{"compound": "Ag-Cu compound Ag5Cu", "space_group": "P4/mmm", "method": "AM05", "density of states N(E) averaged over approximately E_F ± 0.2 eV [states/eV per atom]": 0.264, "VRH shear modulus G [GPa]": 30.58, "VRH Young's modulus [GPa]": 84.52, "elastic tensor component C11 [GPa]": 169.7, "elastic tensor component C12 [GPa]": 72.80, "elastic tensor component C13 [GPa]": 114.2}
{"compound": "Cr-Fe compound CrFe3", "space_group": "R-3m", "method": "r2SCAN", "remark": "doubtful", "density of states N(E) averaged over approximately E_F ± 0.2 eV [states/eV per atom]": 0.740, "mean carrier speed at the Fermi energy [10⁵ m/s]": 3.225, "spin polarization near the Fermi level [%]": 29.90, "maximum site-projected spin moment [μ_B]": 2.472}
{"compound": "NbS (niobium sulfide)", "space_group": "I4_1md", "method": "GFN1-xTB (tight binding)", "remark": "doubtful: it relaxed to a cell whose proportions differ from the given one's by over 8%", "density of states N(E) averaged over approximately E_F ± 0.2 eV [states/eV per atom]": 1.960, "mean carrier speed at the Fermi energy [10⁵ m/s]": 1.284, "elastic tensor component C11 [GPa]": 47.40, "elastic tensor component C12 [GPa]": 106.4, "elastic tensor component C13 [GPa]": 44.28, "elastic tensor component C33 [GPa]": 88.41}
{"compound": "Nb3SeS", "space_group": "Cmcm", "method": "r2SCAN", "remark": "doubtful", "density of states N(E) averaged over approximately E_F ± 0.2 eV [states/eV per atom]": 0.482}
{"compound": "La-Pd-Cu-Ga compound LaPdCuGa", "space_group": "R3m", "method": "r2SCAN", "density of states N(E) averaged over approximately E_F ± 0.2 eV [states/eV per atom]": 0.628, "mean carrier speed at the Fermi energy [10⁵ m/s]": 4.684}
{"compound": "Ca5Mg4Al", "space_group": "P4/mmm", "method": "HSE06", "density of states N(E) averaged over approximately E_F ± 0.2 eV [states/eV per atom]": 0.590}
{"compound": "Cd-Sc-Au compound CdScAu", "space_group": "P-62m", "method": "PBEsol", "density of states N(E) averaged over approximately E_F ± 0.2 eV [states/eV per atom]": 0.694}
{"compound": "Fe-Al compound Fe5Al3", "space_group": "Cmmm", "system": "under uniaxial strain of -1.5% in the [001] direction", "method": "HISS", "remark": "doubtful: the cells may be in different spin or electronic states, so their differences needn't come from the stated change", "density of states N(E) averaged over approximately E_F ± 0.2 eV [states/eV per atom]": 0.251, "spin polarization near the Fermi level [%]": -7.08, "maximum site-projected spin moment [μ_B]": 3.031}
{"compound": "Co-Ni-Al compound CoNi5Al", "space_group": "I4mm", "method": "LDA", "density of states N(E) averaged over approximately E_F ± 0.2 eV [states/eV per atom]": 1.275, "spin polarization near the Fermi level [%]": -65.12, "maximum site-projected spin moment [μ_B]": 1.609}
{"compound": "Ni-Cu-Ag-In compound Ni2CuAgIn2", "space_group": "Amm2", "method": "PBEsol", "density of states N(E) averaged over approximately E_F ± 0.2 eV [states/eV per atom]": 0.468}
{"compound": "V-Zn-Ga compound VZnGa2", "space_group": "I-4m2", "method": "vdW-DF3-opt2", "density of states N(E) averaged over approximately E_F ± 0.2 eV [states/eV per atom]": 0.498, "mean carrier speed at the Fermi energy [10⁵ m/s]": 3.654}
{"compound": "In2Pb5", "space_group": "R-3m", "method": "rMS-RPBEl", "density of states N(E) averaged over approximately E_F ± 0.2 eV [states/eV per atom]": 0.518}